## CsPrZnTe3 (space group Cmcm)
the study of doping limits (r²SCAN, against HSE06's band edges) results
n-type doping limit below the conduction-band bottom: 0.30 eV
p-type doping limit above the valence-band top: -0.31 eV

## NiO(OH) (space group Cm)
r²SCAN+U results
theoretical least direct gap: 0.64 eV

## AlTi4N3 (space group P63/mmc), neutral N monovacancy, N-rich
r2SCAN results
formation energy: 3.5 eV

## Sc4Hf3O12 (space group P-1), F interstitial defect
r²SCAN, against HSE06's band edges results
defect's donor level, below the conduction-band bottom: 4.55 eV
defect's acceptor level, above the valence-band top: 1.47 eV

## InSnTe (space group R-3m)
r2SCAN results
bulk modulus: 20 GPa

## Mn2HfS6 (space group P-3m1)
r²SCAN+rVV10 results
remark: the magnetic order is undecided
net magnetic moment: 0.7 μB/atom

## Hg2Cd2ZnSe5 (space group I-4m2), Cu interstitial defect
a hydrogen-like model (on r²SCAN+rVV10's band mass) results
remark: a hydrogen-like estimate
defect's donor level, below the conduction-band bottom: 0.00 eV
defect's deepest level, from the nearer band edge: 0.00 eV

## Mg8AlSn7As16 (space group I-4)
r2SCAN results
bulk modulus: 54 GPa